Calculated properties

HSE06 + spin-orbit coupling predicts that holes in CdBeSe2 (Pna21) has a peak thermoelectric power factor per relaxation time at room temperature of 5.5 ×10¹⁰ W/(m K² s), a peak thermoelectric power factor per relaxation time at 600 K of 16 ×10¹⁰ W/(m K² s) and a peak thermoelectric power factor per relaxation time at 900 K of 26 ×10¹⁰ W/(m K² s).
r2SCAN predicts that the C 1s core level of cubic C3Y4 (#220) (reference: graphite, in space group 194) has a binding energy relative to the valence band maximum of 281.26 eV, a chemical shift of the core level of -3.14 eV, an initial-state BE shift of -1.85 eV and a screening contribution to the core-level shift of -1.28 eV.
HSE06 + spin-orbit coupling predicts that L12 Pt3Zr (#221) has an intrinsic thermopower at room temperature of -7 μV/K, an intrinsic thermopower at 600 K of -6 μV/K and an intrinsic thermopower at 900 K of -11 μV/K.
r2SCAN + spin-orbit coupling gives electrons in SrInAlTe4 (P4/nbm) (remark: The undoped crystal's own electrons and holes change the coefficient by 10 μV/K or more up to 10¹⁸ per cm³ at 900 K, and the second set's often at heavier doping and lower temperature too. Those values hang on the gap, and on giving electrons and holes the same relaxation time. r2SCAN usually makes a gap too narrow. HSE06 gives these bands a gap of 1.27 eV) a maximum power factor divided by relaxation time at room temperature with a Seebeck coefficient magnitude of at least 100 μV/K of 2.4 ×10¹⁰ W/(m K² s), a maximum power factor divided by relaxation time at 600 K with a Seebeck coefficient magnitude of at least 100 μV/K of 11 ×10¹⁰ W/(m K² s) and a maximum power factor divided by relaxation time at 900 K with a Seebeck coefficient magnitude of at least 100 μV/K of 30 ×10¹⁰ W/(m K² s).
r2SCAN+rVV10 predicts that NbS4 (C2/c) (at 600 K) has a phonon frequency below which 50% of the heat is carried for a grain size of 100 nm of 65 cm-1 and a phonon frequency below which 90% of the heat is carried for a grain size of 100 nm of 134 cm-1.
r2SCAN+U gives tetragonal Mn5O13Sr5 (#83) (at 600 K) a cubic-to-harmonic force ratio in percent at classical thermal displacements of 22, a percentage of the inverse lifetime of heat-carrying phonons due to four-phonon collisions of 12 and a coherences' conductivity κC as a percentage of total lattice thermal conductivity of 32.
r2SCAN + spin-orbit coupling predicts that holes in LaLuO3 (R-3) has a peak thermoelectric power factor per relaxation time at room temperature of 17 ×10¹⁰ W/(m K² s), a peak thermoelectric power factor per relaxation time at 600 K of 17 ×10¹⁰ W/(m K² s) and a peak thermoelectric power factor per relaxation time at 900 K of 15 ×10¹⁰ W/(m K² s).
r2SCAN gives orthorhombic AsMgPSi (#24) a main Raman peak position of 196 cm-1, a percent area of the most intense Raman band of 19, a Raman efficiency (strongest line) of 300 ×10⁻⁹ per cm per sr, a total Raman scattering efficiency of 1600 ×10⁻⁹ per cm per sr and a mean ε∞ of 8.19.